DFT results

Calculations on Lu₃O₇Ta in No. 20 with r2SCAN+rVV10 yield an average electron effective mass of 1.34 mₑ.

With GFN1-xTB (tight binding), we obtain for WMo3S6Se2 in Cm (remark: doubtful: it relaxed to a cell whose proportions differ from the given one's by over 8%) an average electron effective mass of 0.89 mₑ.